First-principles data

r²SCAN predicts that interstitial Br (Brᵢ) diffusion in Ta₂N (P-31m, No. 162) (at the energy maximum along the (001) in-plane migration path, 6 Ta and 4 N around Br) has a Bader charge on Br of -0.93 e and a Bader atomic volume of bromine of 16.1 Å³.
r²SCAN on r²SCAN+rVV10 geometries predicts that a Br atom (in Br3Ti; bonded to Ti, and to Si of the surface; one of 2 alike) of reacted TiBr4 (split into Br3Ti (on Co and Si) and Br (on Co and Si)) on Si-terminated bare CoSi₂(111) surface (outermost trilayer Si-Co-Si) (0.91 nm⁻² coverage) (remark: other products may be lower) has a ground-state QTAIM charge of Br of -0.58 e, a net Bader charge of the core-ionized bromine atom, core-hole charge included of -0.03 e and a number of electrons gained by the adsorbate on core-hole formation from Bader analysis, which overestimates the charge transfer of 0.61.
r²SCAN on r²SCAN+rVV10 geometries predicts that a Br atom (in BrSi; bonded to Si) of reacted SiBr4 (split into BrSi (on Co) and 3 × Br (on Co)) on bare Co(0001) (coverage 1.19 per nm²) (remark: other products may be lower) has a ground-state QTAIM charge of Br of -0.65 e, a net Bader charge of the core-ionized bromine atom, core-hole charge included of -0.04 e and a number of electrons gained by the adsorbate on core-hole formation from Bader analysis, which overestimates the charge transfer of 0.96.
r²SCAN on r²SCAN+rVV10 geometries gives a Br atom (in BrSi; bonded to Si) of reacted SiBr4 (split into BrSi (on Mo) and 3 × Br (on Mo)) on bare Mo(110) (coverage 0.89 per nm²) (remark: other products may be lower; a charge-transfer final state, so the main line may lie higher) a net Bader charge of the core-ionized bromine atom, core-hole charge included of -0.05 e and a number of electrons gained by the adsorbate on core-hole formation from Bader analysis, which overestimates the charge transfer of 0.88.